First-principles data

crystal & space group & system & method & work function [eV] \\
\hline
(001) Nb4CoSi surface & P4/mcc & without spin polarization & PBEsol & 4.4 \\
(101) LuPt2Si2 surface & I4/mmm & - & r2SCAN & 3.7 \\
(001) SrScBi surface & I4/mmm & - & r2SCAN+rVV10 & 2.2 \\
(110) La4Mg surface & I4/mmm & - & r2SCAN & 2.9 \\
ZnGa & Cmcm & (061) surface & r2SCAN & 4.3 \\
(30-1) BiSc6Se3 surface & P21/m & - & r2SCAN & 3.3 \\
LiMgPt2Al2 & P-3m1 & (10-13) surface & r2SCAN & 4.0 \\
(10-1) Zr2CoAs surface & P21/m & - & r2SCAN & 3.1 \\
(110) L12 YPd3 surface & Pm-3m & - & PBEsol & 4.2 \\
(031) Pd3B surface & Pnma & - & r2SCAN & 5.0 \\
Zr2CBi & P63/mmc & (0001) surface & r2SCAN & 4.7 \\
(10-10) NiAs-type PtBi surface & - & - & r2SCAN+rVV10 & 4.2 \\